Q: What does PBE+D3(BJ) give for tetragonal GaAl4AsP4 (space group I-4, #82) (remark: doubtful)?
A: The me* is 0.33 mₑ.

Task: estimate the DFT-LDA result for a neutral B vacancy in BSbO4 (space group I-4) (24-atom cell).
Answer: total spin magnetic moment of the cell 3 μB and maximum spin magnetic moment on a single atom 0.366 μB

Q: What does MACE-MPA-0 (machine-learned potential) give for a neutral gallium antisite on the selenium site (site 1 of 2) in trigonal InGa3Se2S2 (space group P3m1, #156) (vs. pure elements, 32 atoms/cell) (remark: doubtful: it includes the strain energy of another functional's geometry)?
A: The formation energy is 2.49 eV.

Q: What does HSE06@PBE give for the (11-20) surface of trigonal Zn2STe (space group P3m1, #156) (t_film = 8.1 Å)?
A: The conduction band minimum below the vacuum level is 3.13 eV.